DFT results

formula	system	theory	remark	result
HF* on Ru(0001)	-	RPBE//rev-vdW-DF2	the same calculation in rev-vdW-DF2 missed its lab check	binding energy to the surface (negative if bound) 0.04 eV
bare Cu(111)	dichlorobis(cyclopentadienyl)hafnium adsorbed on a full inhibitor layer of aniline (bound by aniline → C6H6N* + ½ H2; 5.4 per nm²), less one molecule per cell,, 1.48 nm² cell	transition-state theory on optB88-vdW//r²SCAN+rVV10	not checked against measurements; with estimated vibrations	Arrhenius desorption activation energy of the intact molecule at 250 °C 0.72 eV; log10 of the rate coefficient for molecular desorption in s⁻¹ at 150 °C 9.0; log10 of the rate coefficient for molecular desorption in s⁻¹ at 250 °C 10.7; log10 of the rate coefficient for molecular desorption in s⁻¹ at 350 °C 11.8